Computed values

Compound & Space group & Case & Functional & Remark & Harmonic mean of the directional hole effective masses [m₀] \\
\hline
rubidium nickel sulfide Rb$_2$Ni$_3$S$_4$ & Fmmm, #69 & -2.25% strain along the [010] axis, no transverse cell relaxation & PBEsol & doubtful & 1.897 \\